HSE06 predicts that the (110) facet of NiRh₈ in I4/mmm, No. 139 (16.9 Å slab) (remark: doubtful: it includes the strain energy of another functional's geometry) has an E_surf of 2.6 J m⁻².